DFT results

With G0W0 from r2SCAN, we obtain for InSiTe₃ [R3̄] (start: r²SCAN, carriers: electrons) an electron effective mass m* from single-shot GW along the axis of smallest mass of 0.34 m_e, a G0W0 electron effective mass along the heaviest direction of 0.57 m_e, an assured electron density-of-states effective mass (G0W0) of 0.52 m_e, an n-type Fermi surface complexity factor Nv*K* from G0W0 of 6.4 and an assured G₀W₀ conduction-band complexity factor of 1.2.